DFT results

According to DFT-LDA, Ta substituting for Hf in C15 HfV2 in Fd-3m (1 in 8) (remark: doubtful: it includes the strain energy of another functional's geometry) has a ΔE$_{sub}$ of -0.34 eV.

According to PET-MAD-S 1.6 (machine-learned potential), a neutral sulfur-on-selenium antisite defect (S$_{\mathrm{Se}}$) (next to 2 Sn and 1 Ta) in monoclinic TaSnS$_{2}$Se$_{2}$ in Pm (24-site supercell, all Δμ = 0 relative to the elemental phases) (remark: doubtful: it includes the strain energy of another functional's geometry) has a defect formation enthalpy ΔH$_{f}$ of -0.31 eV.

According to DFT (PBEsol), rhombohedral Sn$_{9}$Si in R3m has a DOS within ~0.4 eV of E$_{F}$ of 0.108 states/eV per atom.

According to LDA (VWN), tetragonal TaW$_{6}$ in I4/mmm has a DOS within ~0.4 eV of E$_{F}$ of 0.422 states/eV per atom.

At the PBEsol+D3(BJ) level, the rhombohedral Al$_{2}$CS (11$\bar{2}$0) surface in R3m (6.9 Å slab) shows a valence band maximum below the vacuum level of 4.88 eV.

At the DFT (PBEsol) level, tetragonal TaAg in P4/nmm shows a V/N of 17.3 Å³/atom.

According to GLLB-SC, monoclinic CdSnI$_{4}$ in C2/m has a computed bandgap of 2.40 eV.

At the hybrid DFT (HSE06) level, the orthorhombic MgGeP$_{2}$ (010) surface in Pna2$_{1}$ (12.2 Å slab) shows a computed direct gap E$_{g}$,dir of 2.420 eV. In experiments on bulk MgGeP2 (sphalerite, F-43m), the band gap is 2.0 eV.

According to DFT (PBEsol), indium incorporated on the cadmium sublattice (In$_{\mathrm{Cd}}$) in zinc-blende CdSe (site fraction 1/16) (remark: doubtful) has a computed largest gap near E$_{F}$ of 0.359 eV. When undoped CdSe (sphalerite, F-43m) is measured, the band gap is 1.7 eV (300 K, direct).

At the HSE06@PBE level, the rh-In$_{2}$O$_{3}$ (0001) surface (9.7 Å slab) shows a valence band maximum below the vacuum level of 7.72 eV. Measurements on In2O3 (Ia-3) find an ionisation energy of 8.15 eV.

At the HSE06@PBE level, a neutral selenium-site vacancy (V$_{\mathrm{Se}}$) (site 1 of 4) in trigonal W$_{3}$MoSe$_{4}$Te$_{4}$ in P3m1 (simulation box of 36 atoms) shows a computed largest gap near E$_{F}$ of 0.663 eV and a computed occupied-unoccupied gap of 0.663 eV.

According to RPBE, hexagonal IrRh$_{2}$Co$_{9}$ in P$\bar{6}$2m (remark: doubtful: it includes the strain energy of another functional's geometry) has a mixing energy relative to IrCo$_{3}$ and RhCo$_{3}$ in the P$\bar{6}$m2 structure of -0.864 meV atom⁻¹.

At the DFT (PBE) level, HfTiSi4 in Amm2 shows a DOS within ~0.4 eV of E$_{F}$ of 0.267 states/eV per atom.

According to WC, Pd4Si3Ge in Pm has a DOS within ~0.4 eV of E$_{F}$ of 0.274 states/eV per atom and a mixing energy relative to PdGe and PdSi in the Pnma structure of 4.550 meV atom⁻¹.

At the DFT (PBEsol) level, nitrogen incorporated on the oxygen sublattice (N$_{\mathrm{O}}$) in wurtzite ZnO (site fraction 1/18) shows a computed largest gap near E$_{F}$ of 0.557 eV and a computed occupied-unoccupied gap of 0.000 eV. Experiment gives undoped ZnO (P63mc) a band gap of 3.3 eV (298 K).

According to DFT (PBE), a nanosheet of CuTe has a WF of 4.50 eV.

At the DFT (PBE) level, tin incorporated on the indium sublattice (Sn$_{\mathrm{In}}$) in rhombohedral ZnInAlS$_{4}$ in R3m (site fraction 1/4) (remark: doubtful: the moment doesn't fit the electron count, so bands are partly filled on this k-mesh) shows a total spin moment m$_{s}$ of the cell of 0.522 μ_B and a largest atomic spin magnetic moment of 0.121 μ_B.

According to HSE06@PBE, the orthorhombic InAlN$_{2}$ (010) surface in Pna2$_{1}$ (10.0 Å slab) has a computed direct gap E$_{g}$,dir of 2.371 eV. When Al0.5In0.5N (alloy, wurtzite, P63mc) is measured, the optical gap is 2.56 eV (film, sputtered on sapphire, degenerate n-type 10^20-10^21 cm-3, Burstein-Moss shifted).

At the DFT (PBE) level, hexagonal ZrN in P6$_{3}$/mmc shows a DOS within ~0.2 eV of E$_{F}$ of 0.271 states/eV per atom.

At the DFT (PBE) level, the orthorhombic Mg$_{2}$ZnO$_{3}$ (001) surface in Immm (18.1 Å slab) shows an E$_{vac}$ − E$_{CBM}$ of 2.90 eV.

At the DFT (PBEsol) level, neutral interstitial chromium (Cr$_{\mathrm{i}}$) in monoclinic AuCrV$_{2}$O$_{7}$ in C2 (simulation box of 33 atoms) shows a largest displacement of a host atom of 1.342 Å.

According to PBE+D3(BJ), a nanosheet of monoclinic TiSnS$_{4}$ in C2/m (2 monolayers) has a cleavage energy E$_{cl}$ of 0.41 J/m^2.

At the PBE+D3(BJ) level, In2Ga2SSe3 in P3m1 (under +1% of biaxial strain in the (0001) plane (on the ordered crystal's own axes)) shows a computed largest gap near E$_{F}$ of 0.271 eV and a computed occupied-unoccupied gap of 0.271 eV.

At the MEAM (force field) level, the (110) surface of Co in Fm-3m (4.9 Å film) shows a surface formation energy of 2.24 J/m^2. When Co (Fm-3m) is measured, the mean surface energy is 2.282 J/m² (high temperature, near melting point).